r²SCAN ΔSCF on r²SCAN+rVV10 geometries gives a surface Rh atom (bonded to H and 9 Rh, and to C of the adsorbate; 0.3 Å above the adsorbate-free surface's top heavy atom) beside the adsorbed product of the step C5H5* → C5H4* + H* (earlier: Cp is adsorbed alone) on clean Rh(111) (adsorbed at an areal density of 1.01/nm²) (remark: its lab check passed, but had no case like this; the product may have lower forms) a Rh 3d5/2 BE (vs. EF, one-point calibration to experiment) of 307.26 eV, an EB(Rh 3d5/2) − EB(substrate Rh 3d5/2) of 0.04 eV, a Rh 3d5/2 core-level shift excluding final-state screening, relative to the same line of the substrate of -0.23 eV and a Rh 3d5/2 XPS shift due to final-state effects, measured from the substrate's own peak of 0.27 eV.